First-principles data

rev-vdW-DF2 predicts that Al(CH₃CH(CH₂)CH₃)2F adsorbed on the aluminum-terminated (110) face of D0₂₃-type ZrAl₃ (remark: this method missed its lab check; some starts fell apart, so it may be short-lived) has an adsorbate binding energy (negative = attractive) of -1.78 eV and a formation energy relative to Al(s), CH₄(g), HF(g) and H₂(g) of 2.02 eV.
rev-vdW-DF2 predicts that P(CH3)3 adsorbed on Al/Cu-terminated η2-CuAl(001) (axes b < c < a) (remark: this method missed its lab check) has an adsorbate binding energy (negative = attractive) of -1.37 eV and a ΔE_form with CH₄, PH₃ and H₂ gases as the energy reference of -0.02 eV.
r²SCAN+rVV10//rev-vdW-DF2 predicts that CH3OH adsorbed on Ru(0001) precovered with 5.9 Cl per nm² (1.02 nm² cell) (remark: the same calculation in rev-vdW-DF2 missed its lab check on clean surfaces) has an adsorbate binding energy (negative = attractive) of -1.07 eV and an adsorption energy penalty vs. the clean surface (positive = weaker binding) of -0.15 eV.
ωB97M-V//r²SCAN+rVV10 gives acetic acid adsorbed on AlN(10-10), with one F on each top Al and one H on each top N (coverage 1.08 per nm², intact) (remark: not checked against measurements) an electronic adsorption energy ΔE_ads, exothermic negative of -0.90 eV.